Simulation summary

| formula | case | theory | remark | result |
|---|---|---|---|---|
| gaseous SnCl2(OiPr) | name: dichloro(isopropoxo)tin | CCSD(T)//ωB97X-D3(BJ) | not checked against measurements; the ion is at best metastable | AIE 8.05 eV |
| gaseous TeCl(NiPr2) | name: chloro(diisopropylamido)tellurium | B2GP-PLYP-D3(BJ)//ωB97X-D3(BJ) | not checked against measurements; the ion is at best metastable | AIE 7.53 eV |
| gaseous Ni(allyl)(hfac) | name: (allyl)(hexafluoroacetylacetonato)nickel | r2SCAN-D4//ωB97X-D3(BJ) | not checked against measurements; this method's vertical and adiabatic electronic energies are in an impossible order, so at least one is poor | adiabatic ionization energy (rearranged cation) 8.85 eV |
| gaseous V(O)Et3 | name: triethyloxovanadium | B2GP-PLYP-D3(BJ)//ωB97X-D3(BJ) | not checked against measurements | adiabatic ionization energy (rearranged cation) 6.62 eV; E(neutral) − E(anion) with both at the neutral equilibrium geometry 0.27 eV; electron affinity (adiabatic) 0.99 eV; vertical detachment energy of the anion 1.32 eV |
| gaseous ZrCl4(C2H4) | name: tetrachloro(ethylene)zirconium | CCSD(T)//ωB97X-D3(BJ) | not checked against measurements; DFT may falsely share the charge between the ion's pieces | ionization energy (adiabatic, cation in loosely held pieces) 9.93 eV |
| gaseous CHI3 | name: triiodomethane | r2SCAN-D4//ωB97X-D3(BJ) | not checked against measurements; this method's vertical and adiabatic electronic energies are in an impossible order, so at least one is poor | adiabatic ionization energy (rearranged cation) 8.86 eV |
| gaseous BMe2(thf) | name: dimethyl(tetrahydrofuran)boron | ωB97M-V//ωB97X-D3(BJ) | not checked against measurements | AIE 3.70 eV |
| gaseous LaH(NEtMe) | name: (ethylmethylamido)hydridolanthanum | ωB97M-V//ωB97X-D3(BJ) | not checked against measurements | adiabatic ionization energy (rearranged cation) 4.89 eV |
| gaseous Te(NEt2) | name: (diethylamido)tellurium | ωB97M-V//ωB97X-D3(BJ) | not checked against measurements; a ground state's spin is unsure; spin-contaminated | AIE 7.33 eV |
| gaseous TaCl5(PH3) | name: pentachloro(phosphine)tantalum | CCSD(T)//ωB97X-D3(BJ) | not checked against measurements; DFT may falsely share the charge between the ion's pieces | ionization energy (adiabatic, cation in loosely held pieces) 9.50 eV |
| gaseous TeH(NiPr2) | name: (diisopropylamido)hydridotellurium | PBE0-D3(BJ)//ωB97X-D3(BJ) | not checked against measurements; the ion is at best metastable | AIE 6.97 eV |